{"compound": "monoclinic ZrO2", "system": "complex of Al at the Zr position and H at an interstitial site (Al_{Zr}–H_{i}), charge +1, spin 1/2, about C1 symmetry, nucleus: Zr with 7 O at 2.02 to 2.33 Å, 2.14 Å from the atom with the most spin", "method": "DD-PBE0 on HSE06 geometries", "remark": "a lower, rearranged state exists", "quadrupole coupling eQVzz/h of ⁹¹Zr [MHz]": -27.6, "net spin on the atom (in its Voronoi cell) [electrons]": -0.016}